DFT results

Within PBE0-D3(BJ)//ωB97X-D3(BJ), I atom loss from gaseous AlI2 to form AlI (remark: not checked against measurements) is found to have a bond dissociation energy D_0 of 1.84 eV.
The complex formed by B substituting for C and the C vacancy in 4H-silicon carbide (4H polytype, charge -1, on the C site with 4 Si at 1.89 Å, atom: C with 4 Si at 1.85 to 1.89 Å, 3.1 Å from the defect) was studied in r2SCAN, where its QTAIM atomic charge of C in the ground state equals -2.75 e and its change in C Bader charge relative to the perfect crystal equals -0.02 e.